Simulation summary

Sr2OI2 in Ibam, #72
functional: r2SCAN+rVV10
√⟨u_a²⟩ of I at 298 K: 0.163 angstrom
√⟨u_b²⟩ of I at 298 K: 0.142 angstrom
298 K rms displacement ⟨u_c²⟩^(1/2) of iodine atoms: 0.135 angstrom